Crystal; Symmetry; System; Theory; Remark; Result
tetragonal Ca₃Pd₂Ag; P4/mmm; substitutional copper on the silver site (Cu_{Ag}), on 1 of 4 sublattice sites; DFT-r2SCAN; -; mean density of states in a window of roughly ±0.4 eV centred on E_F 0.377 states/eV per atom
HgBiAs; -; (112̄0)-cut slab, ~8 Å thick, outermost Hg replaced by In; DFT-HSE06; doubtful: this k-mesh is coarse for a metal; work function φ 3.84 eV
Cd3SSe2; P63mc; -; DFT-r2SCAN; -; "a-axis length 4.280 angstrom; unit-cell parameter c 20.94 angstrom"
VMnFeAl; F-43m; (110) surface, 4.0 Å film; DFT-PBEsol; doubtful; work function φ 4.69 eV
Na2Li2NpO5; Cm; -; CHGNet 0.3.0 (machine-learned potential); -; atomic volume 12.3 Å^3/atom
monoclinic Au₇AgSn₂Sb₂; C2/m; substitutional aluminum on the tin site (Al_{Sn}), on 1 of 8 sublattice sites; DFT-HSE06; -; mean density of states in a window of roughly ±0.4 eV centred on E_F 0.307 states/eV per atom
rock-salt USb; -; (001)-oriented surface, 12.2 Å thick; PET-OMat-S (machine-learned potential); -; surface energy γ 0.60 J/m^2
K2MgGeSe4; I-42m; -; SCAN; doubtful: it includes the strain energy of another functional's geometry; formation energy from the elements -1.11 eV per atom
GeP2; Pa-3; -; DFT-PBEsol; -; mean density of states in a window of roughly ±0.4 eV centred on E_F 0.263 states/eV per atom
trigonal CaZnO₂; P3₁21; -; DFT-HSE06; -; "a-axis length 5.474 angstrom; unit-cell parameter c 6.406 angstrom; mass per unit volume 4.119 g/cc; average nearest-neighbor distance 2.018 angstrom; minimum interatomic distance 1.928 angstrom"
rhombohedral BaCoF₆; R3̄m; (112̄0)-oriented surface, 3.6 Å thick; DFT-HSE06; -; largest atomic spin magnetic moment 3.603 Bohr magnetons
orthorhombic NbRuCoAg; Pmmm; substitutional platinum on the ruthenium site (Pt_{Ru}), doped with 12.5% platinum; DFT-PBEsol; -; "mean density of states in a window of roughly ±0.4 eV centred on E_F 0.701 states/eV per atom; M_tot per cell 4.22 Bohr magnetons; largest atomic spin magnetic moment 0.644 Bohr magnetons"
monoclinic Sr₂CuAsO; P2₁/m; -; DFT-PBEsol; doubtful; static relative permittivity 19.8
trigonal TiCoSi; P31m; substitutional tungsten on the silicon site (W_{Si}) (next to 6 Co and 3 Ti), on 1 of 9 sublattice sites; DFT-HSE06; doubtful: it includes the strain energy of another functional's geometry; substitution energy 3.73 eV
Mo2SSeTe2; Cm; -; HSE06+D3; -; "a-axis length 13.73 angstrom; cell parameter along the b axis 3.341 angstrom; unit-cell parameter c 5.739 angstrom; mass per unit volume 7.051 g/cc; average nearest-neighbor distance 2.505 angstrom; angle β between the conventional lattice vectors a and c 93.23 deg"
monoclinic Pt₃Cu₂; C2/m; -; DFT-HSE06; -; theoretical E_g 0.00 eV